DFT results

Within mBEEF, a neutral Ni vacancy (7-fold site) in SrNi3Si2 [P63/mmc] (36-atom host supercell, chemical potentials taken from the elemental phases) (remark: doubtful: it includes the strain energy of another functional's geometry) is found to have a defect formation enthalpy ΔHf of 1.5 eV.
A neutral S vacancy in Nb5S2 [P-1] (28-atom simulation cell, Nb-rich chemical potentials) was studied in AM05 (remark: doubtful: it includes the strain energy of another functional's geometry), where its defect formation enthalpy ΔHf equals 1.6 eV.
Within MACE-MPA-0 (machine-learned potential), a neutral La-on-Mg antisite in SrMgLaIn [F-43m] (32-atom cell, from the pure elements) is found to have a defect formation enthalpy ΔHf of 0.9 eV.
Within MACE-MPA-0 (machine-learned potential), neutral Ti on the Te site (site 4 of 5) in ordered Hf0.2Ti0.8Te2 [P-3m1] (45-atom host supercell, chemical potentials taken from the elemental phases) (remark: doubtful: it includes the strain energy of another functional's geometry) is found to have a defect formation enthalpy ΔHf of 2.9 eV.
Neutral O at an interstitial site in Pt3Pd3Zn [P63/m] (28-atom host supercell, chemical potentials taken from the elemental phases) was studied in DFT-r2SCAN, where its defect formation enthalpy ΔHf equals 0.8 eV.
A neutral Zn vacancy (site 1 of 3) in Zr4NbZn5 [P4/mmm] (40-atom host supercell, chemical potentials taken from the elemental phases) was studied in vdW-DF2 (remark: doubtful: it includes the strain energy of another functional's geometry), where its defect formation enthalpy ΔHf equals 1.1 eV.
Neutral interstitial Ag in Sr2AgCu3P4 [P-4m2] (30-atom host supercell, chemical potentials taken from the elemental phases) was studied in DFT (LDA) (remark: doubtful: it includes the strain energy of another functional's geometry), where its defect formation enthalpy ΔHf equals 1.4 eV.
Within PET-OMAD-S (machine-learned potential), a neutral Sn vacancy (next to 6 S) in a sheet of ordered SnTe0.25S1.75 (36-atom host supercell, chemical potentials taken from the elemental phases) is found to have a defect formation enthalpy ΔHf of 3.7 eV.
Within DFT-HSE06, a neutral Co vacancy in TiFeCoGa [F-43m] (32-atom cell, from the pure elements) (remark: doubtful: it includes the strain energy of another functional's geometry) is found to have a defect formation enthalpy ΔHf of 2.9 eV.
Within DFT-HSE06, neutral B at an interstitial site in Ta3W2Mo2P7 [P3m1] (42-atom host supercell, chemical potentials taken from the elemental phases) (remark: doubtful: it includes the strain energy of another functional's geometry) is found to have a defect formation enthalpy ΔHf of 2.1 eV.
A neutral Ga vacancy (next to 2 N) in InGa2N2As [Imm2] (30-atom host supercell, chemical potentials taken from the elemental phases) was studied in DFT (LDA) (remark: doubtful: it includes the strain energy of another functional's geometry), where its defect formation enthalpy ΔHf equals 0.5 eV.
Within DFT-r2SCAN, a neutral Cd-on-Zn antisite (site 1 of 2) in CdZn5O6 [P31m] (36-atom cell, from the pure elements) is found to have a defect formation enthalpy ΔHf of 1.4 eV.
A neutral Au vacancy in Pt3Au2 [P-3m1] (35-atom simulation cell, Au-rich chemical potentials) was studied in DFT-r2SCAN, where its defect formation enthalpy ΔHf equals 0.5 eV.
Within DFT-PBEsol, a neutral P vacancy (site 6 of 7) in Al6BP7 [R3m] (42-atom cell, from the pure elements) is found to have a defect formation enthalpy ΔHf of 3.8 eV.
Within DFT-PBEsol, a neutral Ti vacancy (site 2 of 2) in Ba3Ti4O9 [R-3m] (32-atom host supercell, chemical potentials taken from the elemental phases) is found to have a defect formation enthalpy ΔHf of 1.9 eV.
Neutral C at an interstitial site in Pd9AgSn2 [P4/mmm] (24-atom host supercell, chemical potentials taken from the elemental phases) was studied in optPBE-vdW (remark: doubtful: it includes the strain energy of another functional's geometry), where its defect formation enthalpy ΔHf equals 1.8 eV.
Neutral Cr on the Zr site in CrTiZrN3 [I4mm] (30-atom host supercell, chemical potentials taken from the elemental phases) was studied in DFT (LDA) (remark: doubtful: it includes the strain energy of another functional's geometry), where its defect formation enthalpy ΔHf equals 3.5 eV.
Within MACE-MPA-0 (machine-learned potential), neutral O at an interstitial site in In6GaSb7 [P1] (28-atom host supercell, chemical potentials taken from the elemental phases) is found to have a defect formation enthalpy ΔHf of -1.4 eV.
A neutral H interstitial in Mg3Zn8Sn [P3m1] (36-atom cell, from the pure elements) was studied in vdW-DF2 (remark: doubtful: it includes the strain energy of another functional's geometry), where its defect formation enthalpy ΔHf equals 0.9 eV.
Within MACE-MPA-0 (machine-learned potential), neutral Sc on the Mg site in Mg2ScAu4Al [R-3m] (32-atom host supercell, chemical potentials taken from the elemental phases) is found to have a defect formation enthalpy ΔHf of -0.4 eV.
A neutral F vacancy in KCuF3 [Pm-3m] (40-atom host supercell, chemical potentials taken from the elemental phases) was studied in DFT (LDA) (remark: doubtful: it includes the strain energy of another functional's geometry), where its defect formation enthalpy ΔHf equals 3.4 eV.
Within DFT-r2SCAN, a neutral O vacancy (site 3 of 3) in MgNb2O6 [P21/c] (36-atom host supercell, chemical potentials taken from the elemental phases) (remark: doubtful) is found to have a defect formation enthalpy ΔHf of 6.5 eV.
Within r2SCAN+D3(BJ), neutral Cu at an interstitial site in K2YSbS4 [P2/m] (32-atom host supercell, chemical potentials taken from the elemental phases) is found to have a defect formation enthalpy ΔHf of 1.5 eV.
A neutral Rh vacancy (4-fold site) in Sc2VRh5B2 [P4/mbm] (40-atom host supercell, chemical potentials taken from the elemental phases) was studied in DFT-r2SCAN, where its defect formation enthalpy ΔHf equals 2.7 eV.